DFT results

Q: What does PET-OMAD-S (machine-learned potential) give for a neutral missing Te atom in hexagonal In₃Te₃Y₁₀ (space group P-62m) (32-atom supercell, elemental reference states)?
A: The formation energy E_f is 4.1 eV.